Calculated properties

crystal	space group	functional	result
monoclinic KFe₃H₂As₄O₁₆	C2/c, no. 15	r²SCAN+U	unsigned quadrupole coupling constant (QCC) of H 0.255 MHz; highest NQR transition frequency for H 0.197 MHz
tetragonal ZnNi₂Y₅	I4/mcm, no. 140	r2SCAN meta-GGA	electric field gradient V_zz at Ni -4.17 ×10²¹ V/m²; EFG asymmetry (Ni) 0.16; unsigned quadrupole coupling constant (QCC) of Ni 16.4 MHz; highest NQR transition frequency for Ni 8.21 MHz; electric field gradient V_zz at Zn -0.28 ×10²¹ V/m²; EFG asymmetry (Zn) 0.00